## NaMn(AsO₄)(CO₃) [P2₁, #4]
r2SCAN+U shifted to the HSE06 gap results
refractive index in the long-wavelength limit: 1.82
ε_inf: 3.30
RI at 589 nm: 1.89
long-wavelength refractive-index anisotropy: 0.206
birefringence at a wavelength of 589 nm: 0.259
Abbe number V_d: 14

## ammonium pentazolate (NH₄N₅) [Pcca, #54]
r2SCAN+rVV10 results
E_hull: 213 meV per atom
atomisation energy per atom: 3.81 eV atom⁻¹
crystallographic density D_x: 1.63 g/cm3
experiment: NH4N5 (solid): density 1.519 g/cm³ (single crystal, 150 K, X-ray diffraction)

## Ho2Al3Si2 [C2/m]
DFT-r2SCAN results
unscreened Drude ħω_p: 4.38 eV
lowest of the three principal unscreened plasma energies: 3.93 eV
lowest plasmon energy ħω_pl: 15.80 eV
fraction of incident sunlight absorbed by an opaque specimen: 41 %
luminous transmittance of a 10 nm thick film: 16 %
bandwidth of hyperbolic dispersion: 0.00 eV

## Sc4Ru3Rh [I4/mmm]
DFT-r2SCAN results
modulus of elasticity in shear: 61.9 GPa
elastic modulus (E): 163 GPa
Poisson's ratio ν: 0.32
crystallographic density D_x: 7.45 g/cm3
bulk modulus: 152 GPa
A_U: 0.52

## Cs₂(NO₂)(NO₃) [Ima2, #46]
DFT-r2SCAN results
m_e* (DOS): 11 m0
conduction band effective density of states N_c at 300 K: 9.3e+20 cm^-3
energy separation between the two lowest conduction bands: 0.00 eV
hole effective mass: 19 m0
hole density-of-states effective mass: 15 m0
N_v at 300 K: 1.5e+21 cm^-3

## Fe₂CoRh [P4/mmm, #123]
DFT-r2SCAN results
E_f: -0.19 eV atom⁻¹

## Cs2OsO4 [Cmcm]
r2SCAN+rVV10 results
Os–O nearest-neighbor distance: 1.78 Å
Cs–O nearest-neighbor distance: 3.00 Å

## Sc₃Zn₄Ge₂ [P6̄2m, #189]
DFT-r2SCAN results
Zn–Ge nearest-neighbor distance: 2.55 Å
d_NN(Zn–Zn): 2.57 Å
Sc–Zn nearest-neighbor distance: 2.81 Å

## hafnium diphosphide (HfP₂) [Pnma, #62]
DFT-r2SCAN results
imaginary dielectric function ε_2 (interband only) at 0.5 eV: 22
imaginary dielectric function ε_2 (interband only) at 0.75 eV: 26
imaginary dielectric function ε_2 (interband only) at 1 eV: 30
imaginary dielectric function ε_2 (interband only) at 1.25 eV: 22
imaginary dielectric function ε_2 (interband only) at 1.5 eV: 17
imaginary dielectric function ε_2 (interband only) at 2 eV: 16

## K2Ge3Cl8 [C2/m]
r2SCAN+rVV10 results
m_e* along b: 0.43 m0
effective electron mass at 3° to the c direction: 0.72 m0
electron mass in a direction 3° away from the perpendicular to the b–c plane: 2.0 m0

## Ba₄Pd₃Ga [Pmm2, #25]
DFT-r2SCAN results
imaginary dielectric function ε_2 (interband only) at 0.5 eV: 42
imaginary dielectric function ε_2 (interband only) at 0.75 eV: 25
imaginary dielectric function ε_2 (interband only) at 1 eV: 18
imaginary dielectric function ε_2 (interband only) at 1.25 eV: 18
imaginary dielectric function ε_2 (interband only) at 1.5 eV: 14
imaginary dielectric function ε_2 (interband only) at 2 eV: 10

## Y₂ZnGe [P2₁/m, #11]
DFT-r2SCAN results
average atomic basin volume of yttrium from Bader analysis: 17.8 Å³
average atomic basin volume of zinc from Bader analysis: 26.7 Å³
average atomic basin volume of germanium from Bader analysis: 31.0 Å³

## V₁₂FeGa₃ [Pmmm, #47]
DFT-r2SCAN results
⟨q_Bader⟩(V): 0.41 e
⟨q_Bader⟩(Fe): -1.37 e
⟨q_Bader⟩(Ga): -1.18 e

## Zr5SiSb2 [I4/mcm]
DFT-r2SCAN results
occupation n_4d per Zr atom: 3.2
band center ε_4d − E_F of occupied Zr states: -1.91 eV
occupation n_3p per Si atom: 2.9
band center ε_3p − E_F of occupied Si states: -3.32 eV
occupation n_5s per Sb atom: 1.4
band center ε_5s − E_F of occupied Sb states: -10.31 eV

## Ni₅Pt [Cmmm, #65]
DFT-r2SCAN results
resistivity–mean free path product along the worst axis: 6.09 ×10⁻¹⁶ Ω m²
current spin polarization: 21 %

## Y₂CSe [P6₃/mmc, #194]
DFT-r2SCAN results
Y–C nearest-neighbor distance: 2.55 Å
Y–Se nearest-neighbor distance: 2.94 Å